First-principles data

crystal  space group  system  functional  remark  result  experimental value
TiAu4  C2/m  Cu substituting for Au, 1 in 24  DFT (r2SCAN)  doubtful  DOS near E<sub>F</sub> (about ±0.4 eV) 0.446 states/eV per atom  -
GeSi<sub>3</sub>O<sub>8</sub>  #12  N replacing O (site 2 of 3), 6.25% N-doped  DFT (PBE)  -  total spin magnetic moment of the cell 1 Bohr magnetons; maximum spin magnetic moment on a single atom 0.568 Bohr magnetons  -
CuSn<sub>4</sub>  #68  -  DFT-LDA  doubtful: it includes the strain energy of another functional's geometry  formation energy from the elements 0.1 eV per atom  -
Hf<sub>4</sub>Zr<sub>4</sub>C<sub>3</sub>N<sub>5</sub>  #1  -  r²SCAN+D3(BJ)  -  DOS near E<sub>F</sub> (about ±0.4 eV) 0.251 states/eV per atom  -
In<sub>2</sub>GaNAs<sub>2</sub>  #44  (1 0 0)-oriented surface, 3.8 Å thick  DFT (PBEsol)  -  ionisation energy 5.4 eV  -
beta-InSe  #194  -  DFT-LDA  -  V/N 28 Å^3/atom  -
VGeSi  #22  (1 1 0)-oriented surface, 8.2 Å thick  DFT (r2SCAN)  -  DOS near E<sub>F</sub> (about ±0.2 eV) 0.753 states/eV per atom  -
SnGeBi<sub>4</sub>Se<sub>8</sub>  #8  -  hybrid DFT (HSE06)  -  calculated direct gap E<sub>g</sub>,dir 0.234 eV  -
MoNbAs<sub>2</sub>  #164  (10-10)-oriented surface, 14.4 Å thick  DFT (PBE)  -  work function Φ 4.6 eV  -
Sn3S4Se2  -  sheet  HSE06@PBE  doubtful  conduction band minimum below the vacuum level 4.7 eV  -
In<sub>2</sub>Ga<sub>3</sub>Sb<sub>5</sub>  #44  -  LAK  -  calculated maximum gap around the Fermi energy 0.317 eV; calculated HOMO-LUMO gap 0.317 eV  Ga0.6In0.4Sb (alloy, F-43m): band gap = 0.4 eV (polycrystal, 300 K, electrical and optical)
FePd  #166  (11-20)-oriented surface, 9.5 Å thick  DFT (r2SCAN)  -  work function Φ 4.3 eV  -